First-principles data

[HSE06 hybrid DFT] tetragonal MgAc2O4 (100) (space group I4/mmm, #139), 5.9 Å thick film: calculated minimum direct band gap = 2.445 eV
[r²SCAN+D3(BJ)-ATM] monoclinic Y8RuCu2 (100) (space group C2/m, #12), 8.1 Å thick film: E_vac − EF = 3.04 eV